DD-r2SCAN gives an interstitial iron atom (Fe_{i}) in monoclinic HfO2 [No. 14] (minimum-energy configuration at every charge state) (remark: not checked against measurements) a defect relaxation volume in charge state +2 at E_F = E_VBM of 6.1 Å^3 and a relaxation volume for q = +2, E_F at the CBM of 8.6 Å^3.

B2GP-PLYP-D3(BJ)//ωB97X-D3(BJ) gives the gas-phase ion-pair formation e⁻ + CoCp(CO)(NCMe) → CoCp(NCMe)⁻ + CO⁺ + e⁻ (NCMe: acetonitrile) (remark: not checked against measurements; the double hybrid and the other functionals disagree; a ground state's spin is unsure; spin-contaminated) a thermochemical threshold at 0 K of 14.98 eV.

ωB97M-V//ωB97X-D3(BJ) gives the gas-phase dissociative electron attachment e⁻ + SiMe3(hfac) → SiMe2(hfac)⁻ + CH3 (hfac: hexafluoroacetylacetonato) (remark: not checked against measurements) a thermochemical threshold at 0 K of -0.16 eV.

rev-vdW-DF2 predicts that the reaction Ru(EtCp)(dmpd)* → Ru(CH3C(CH2)CHC(CH2)CH2)(EtCp)* + H* on Ru(10-15) precovered with 5.9 NH per nm² (1.69 nm² cell, dmpd: 2,4-dimethylpentadienyl) (remark: this method missed its lab check on clean surfaces' barriers; the barrier may be far too high, as the path may not begin at the reactant's lowest pose; the layer rearranges into a higher form than its reference, and a lower one may exist; the search may have missed a lower arrangement of the layer) has a transition-state energy relative to the gas-phase reactant of -0.68 eV.

r2SCAN gives an interstitial palladium atom (Pd_{i}) in tausonite (O3SrTi) (remark: this charge state isn't settled) a closest palladium–oxygen distance, charge state +4 of 1.96 Å.

r2SCAN ΔSCF on r2SCAN+rVV10 geometries gives an N atom (bonded to 2 C and Si; one of 3 alike) of intact adsorbed SiH(NMe2)3 on bare, unpassivated (001) surface of the C54 polymorph of TiSi2 (adsorbate coverage of 0.64 per nm²) (remark: not checked against measurements; the thin slab distorts; the surface is metastable, as it has a lower form; the hole is probably overscreened in this small cell) a N 1s CLS (ref.: N bonded to 2 C and Si in SiH(NMe2)3 gas, WF of adsorbate-free surface added) of -0.56 eV and a final-state (screening) part of the N 1s shift (relative to N bonded to 2 C and Si in gaseous SiH(NMe2)3, after adding the adsorbate-free surface's work function) of -1.60 eV.

ωB97M-V//ωB97X-D3(BJ) gives the gas-phase dissociation HfI(NMe2)3⁺ → HfI(NMe2)2 + NMe2⁺ (rearranged) (remark: not checked against measurements) an energy of dissociation at 0 K of 2.52 eV.

r2SCAN+rVV10 predicts that the reaction Si-N + H2 → Si-H + H-N of one molecule with one Si-N bond in amorphous Si46N32C26H28 (SiCN:H, [H] = 21 at.%) (on average for 3 bonds taken as representative) (remark: barely checked against measurements; the glass is a bond-switching model; this glass's gap and easiest reactions may be those of defects; probably about 0.2 eV too low, to judge by coupled cluster on molecules; many such bonds gave no path; at some sites the attacked bond doesn't fully break) has an energy of the transition state with respect to the separated reactants (free molecule and glass) of 2.44 eV and an activation energy relative to the molecule's lowest-energy state next to the bond of 1.58 eV.

rev-vdW-DF2 on r2SCAN+rVV10 geometries gives one Sc adatom on free-standing monolayer h-BN with a four-atom hole (one N and its three neighbours) whose 6 rim atoms are replaced by O (remark: not checked against measurements; leaving the opening costs more) a penetration barrier through the sheet from the landing site of 0.15 eV.

r2SCAN+rVV10 gives the band of the Si-O stretch of OH bonded to Hf and Si (one mode per cell) at the reacting site after the step Hf-O-H* + InMe3 → Hf-O-InMe2* + CH4 (earlier: HfCl4 binds at O-H and loses Cl as HCl, then H2O replaces the grafted group's Cl with OH, releasing HCl (three times)) on Q³ α-cristobalite SiO2(101) surface (4.9 SiOH nm⁻²) (1.6 nm² per periodic cell) (remark: not checked against measurements; the product may have lower forms) an out-of-plane IR intensity per cell of 36 km/mol.

r2SCAN gives an O atom (bonded to 1 In and 3 Zn; to 1 In and 2 Zn without the defect; 3.90 Å from the defect) at interstitial H (charge +1; as a hydroxyl; nearest metals Zn at 2.3 Å, Zn at 2.4 Å, Ga at 2.8 Å, Zn at 3.1 Å and Ga at 3.2 Å) in amorphous In-Ga-Zn oxide (In:Ga:Zn = 1:1:2) (remark: not checked against measurements; a learned potential made the glass; without the cell's charged background, about 0.2 eV higher per unit of positive charge; with the core hole its sign may differ) an O 1s BE shift (initial state only) vs. mean O BE of the defect-free film of 0.72 eV and an initial-state O 1s core-level binding energy shift relative to the same atom in the defect-free structure of 0.97 eV.

binary-encounter-Bethe (BEB) theory on G0W0 levels//ωB97X-D3(BJ) gives gaseous Ni(OH)(hfac) (name: (hexafluoroacetylacetonato)(hydroxo)nickel) (remark: not checked against measurements) a total electron ionization (EI) cross-section maximum of 22.9 Å² and an incident electron energy at maximum ionization cross section of 111 eV.

r2SCAN+rVV10 predicts that a single Mn adatom on the Pd(100) surface (remark: this method missed its lab check on barriers; the slab's magnetism may be an artefact) has a surface migration energy by the hopping mechanism, easiest direction of 0.758 eV and an E_a (exchange mechanism, adatom with surface atom) of 0.886 eV.

LAK on r2SCAN geometries gives an O atom (bonded to 3 In and 1 Zn; 3.97 Å from the defect) at an O vacancy holding one H (charge -1; as H on metal; the missing O was bonded to 2 In and 1 Zn; nearest metals Zn at 1.9 Å, In at 2.1 Å, In at 2.2 Å, Zn at 2.6 Å and Zn at 2.9 Å) in amorphous indium zinc oxide with an atomic In:Zn ratio of 1:3 (remark: such values missed their lab check; a learned potential made the glass; it may ionize in a larger cell; metals trap two of the electrons, and in HSE06 such forms are almost never as stable as charge +1) a ¹⁷O C_Q of -1.49 MHz.

HSE06 gives B on Si's site next to C on Si's site in 4H-SiC [P63mc] (4H polytype, charge 0, spin 1/2, on the quasi-cubic site of Si and the quasi-cubic site of Si, about C1 symmetry, nucleus: Si with 4 C at 1.88 to 1.92 Å, 4.31 Å from the atom with the most spin) (remark: the isotropic part lacks core polarization) a ²⁹Si A-tensor principal component of least magnitude of -13.7 MHz, a ²⁹Si principal hyperfine coupling constant (intermediate in magnitude) of -14.0 MHz and a silicon-29 hyperfine interaction along the principal axis of strongest coupling of -21.6 MHz.

PBEsol on rescaled r2SCAN geometries gives an extra B atom in amorphous W2N (mean over cells, without zero-point energy) (remark: not checked against measurements; the glass itself settled at a site, which makes this unsure; a most stable site has a host atom moved to another place, and a lower one may have been missed; a cell of the glass isn't fully settled; a learned potential made the glass) a heat of solution per atom at the most favorable site, relative to α-rhombohedral B of -1.51 eV.

PBEsol on r2SCAN+rVV10 geometries gives a shorted capacitor of polar (Pca21) ZrO2 (001) between Mo(110) electrodes (8 cation planes thick, bcc Mo strained to fit the film, abrupt single-domain model, polarization counted from cubic fluorite, with 1/2 O removed and 1/2 F added for each outermost cation at its top interface, at the top electrode) (remark: the same calculation in r2SCAN+rVV10 missed its lab check; includes any change in the interface's bonding) a ΔΦ_B for electrons (P away from electrode − P toward electrode) of -0.20 eV.

r2SCAN gives an O atom (bonded to 2 In and 2 Zn; to 3 In and 1 Zn without the defect; 2.94 Å from the defect) at an O vacancy (charge +2; the missing O was bonded to 2 In and 2 Zn; nearest metals In at 2.4 Å, In at 2.4 Å, Zn at 2.5 Å, Zn at 2.5 Å and Zn at 2.8 Å) in amorphous indium zinc oxide with an atomic In:Zn ratio of 1:2 (remark: not checked against measurements; a learned potential made the glass; includes a lasting rearrangement of the glass; without the cell's charged background, about 0.2 eV higher per unit of positive charge; with the core hole its sign may differ) an O 1s BE shift (initial state only) vs. mean O BE of the defect-free film of -0.45 eV and an initial-state O 1s core-level binding energy shift relative to the same atom in the defect-free structure of -0.10 eV.

r2SCAN gives ZrO2 in the tetragonal P42/nmc structure with Ba replacing 6.25% of the cations, charge-balanced by vacancies on 3.12% of the O sites (Zr30Ba2O62 SQS supercell, one configuration, matched to the polar phase's (001) plane at 0% biaxial strain, own lowest-energy orientation) (remark: the same calculation in r2SCAN+rVV10 missed its lab check; the tetragonal cell is distorted, and is tetragonal only on average) a relative energy with respect to the ferroelectric Pca2_1 film of 35.6 meV per formula unit.

PBEsol gives the band of the wag of NH2 bonded to two Mo (mixed with the twist of NH2 bonded to two Mo; the higher in wavenumber of 2 such; one mode per cell) at the reacting site after the step N2H4 → NH2* + NH2* (N2H4 dissociates at its N-N bond) on bare Mo(110) (1.1 nm² cell) (remark: such values missed their lab check in r2SCAN+rVV10; the product may have lower forms) a harmonic wavenumber of 744 cm⁻¹.

binary-encounter-Bethe (BEB) theory on Hartree-Fock orbitals with an ωB97M-V threshold gives gaseous Zn(NiPr2) (name: (diisopropylamido)zinc) (remark: not checked against measurements) a total electron-impact ionization cross section at 8 eV of 0.206 Å², a total electron-impact ionization cross section at 10 eV of 0.989 Å², a total electron-impact ionization cross section at 12 eV of 1.72 Å² and a total electron-impact ionization cross section at 15 eV of 3.50 Å².

HSE06 ΔSCF on r2SCAN+rVV10 geometries gives a Cl atom (bonded to Si of the surface; Cl-surface Si 2.06 Å) of reacted Cl2 (split into 2 × Cl (on Si)) on (2×1)-reconstructed Si0.5Ge0.5(100) with each dimer atom capped by a single Cl (adsorbate coverage of 0.82 per nm²) (remark: not checked against measurements; one random arrangement of the alloy; other products may be lower) a ΔBE(Cl 2p3/2) vs. Cl bonded to Cl in Cl2(g) of -3.14 eV.

ωB97M-V//ωB97X-D3(BJ) predicts that the gas-phase dissociative ionization e⁻ + CrO2(NMe2)2 → CrO(NMe2)2 + O⁺ + 2 e⁻ (remark: not checked against measurements; the double hybrid and the other functionals disagree) has a thermochemical threshold at 0 K of 18.34 eV.

LAK on r2SCAN geometries gives Zn-substituted 4H-SiC (P63mc, 2.78% of C atoms replaced, dopant density 1.3×10²¹ cm⁻³) (periodically repeated neutral dopants, h site coordinated by 4 Si, r2SCAN lattice constants of the pristine host, site symmetry 3m, no SOC) (remark: not checked against measurements; another form is close in energy, and other methods may prefer it) a computed mean energy of the second-lowest minority-spin Zn p level in the gap (above the valence band edge) of 2.41 eV, a computed bottom of the second-lowest minority-spin Zn p level in the gap (above the valence band edge) of 1.87 eV, a computed top of the second-lowest minority-spin Zn p level in the gap (above the valence band edge) of 2.92 eV, a filling of the second-lowest minority-spin Zn p level in the gap of 1.0 % and a share on Zn of the second-lowest minority-spin Zn p level in the gap of 29 %.

r2SCAN+rVV10 gives a free-standing (101) film of 8 cation layers cut from polar orthorhombic (Pca21) Hf0.5Zr0.5O2 (polar axis c, Hf and Zr in alternate planes, with 1 × (3 O replaced by 2 N) on each face per 37 Å² cell, faces named by its polarization as cut) (remark: not checked against measurements; the film left that phase as it relaxed, and what it became depends on the search; the k-mesh can miss a band edge) a surface ionization energy at the positive end of the polarization of 5.33 eV, an E_vac − E_VBM at the negative polar surface of 5.27 eV, an electron affinity χ of the positively poled surface of 1.50 eV, an EA (negative polar face) of 1.44 eV and a computed E_gap (counting any surface states) of 3.83 eV.

HSE06-D3(BJ)//r2SCAN+rVV10 predicts that the etch step (*N)2(*NH)SiF + H2O(g) → (*N)2SiF(OH)···*NH2 (H2O adding across the Si-N back bond (to *NH)) on amorphous Si3N4 terminated with 4.3 F atoms and 4.3 NH groups per nm² (reactive Si (initial bond lengths to F, N, N, N of 1.59, 1.69, 1.80, 1.84 Å), 1.16 nm² supercell) (remark: one patch of a glass that a learned potential made; one site of one small amorphous model; the surface is metastable, as it has a lower form) has a computed band gap of the thin slab before the reaction step, including surface states of 4.96 eV, a highest occupied orbital energy of the initial slab on the absolute vacuum scale of -6.93 eV, an E_LUMO − E_vac of the slab before reaction of -1.96 eV and a computed HOMO–LUMO gap of the thin slab at the transition state, including surface states of 5.12 eV.

rev-vdW-DF2 gives the sublimation 1/2 Al2(hmds)2(Me)2(NH2)2(s) → AlC7H23N2Si2(g) (hypothetical P21/c molecular crystal with 2 formula units in the primitive cell, packing taken from the Ga analog) (remark: this method missed its lab check on differences between like compounds; probably too high, as the crystal has no thermal expansion or disorder; a very soft mode may overstate the entropy and pressure) a solid-to-vapor entropy change at 1 bar and 298 K of 265 J/(mol K).

optB88-vdW on rev-vdW-DF2 geometries predicts that an ordered monolayer of the thiol C6H5F9S (R-SH → RS* + ½ H2, R = 1H,1H,2H,2H-perfluorohexyl) on adsorbate-free NiAl(110) (grafting density 2.47 molecules/nm², 2 per simulation cell) (remark: this kind of calculation missed its lab check; such changes were mostly too negative; noisy by about 0.05 eV) has a work function change upon coating of -0.04 eV.

rev-vdW-DF2 gives Zr in place of one Si atom 4.2 Å below the Si-terminated MnP-type RhSi(011) surface (axes b < a < c) (remark: this method missed its lab check on pure metals; a whole plane shifted sideways, so it may depend on the slab's size) an energy to replace one silicon atom with zirconium using the elemental solids as reservoirs of 1.26 eV.

PW6B95-D3(BJ) on a saddle from the learned potential OrbMol-v2 gives ligand exchange between PtF6 and SiH3N(CH3)2 to give Pt(N(CH3)2)F5 and SiH3F in the gas phase (remark: not checked against measurements; DFT didn't confirm this saddle; strong spin-orbit coupling is left out) a ZPE-uncorrected energy of TS 1 of 2 relative to separated reactants, triplet path of -203.0 kJ/mol.

r2SCAN+rVV10 with HSE06 band edges gives As on Al's site in GaAlSb2 [P-4m2] (an ordered alloy) (remark: such peaks were too low in GaN) a PL peak position for radiative hole capture by the 0 charge state of 0.55 eV.

r2SCAN+rVV10 predicts that the etch step COF2(g) → COF (on 1 La and 1 O) + F (on 3 La), with the surface's La-O formed (COF2 breaking its C-F bond) on hexagonal La2O3(0001) with no adsorbates (A_cell = 1.20 nm²) (remark: the adsorbed state is a chemically bound adduct; the path starts from an adduct) has a vibrational zero-point correction to ΔE_ads of the unreacted molecule of 0.04 eV.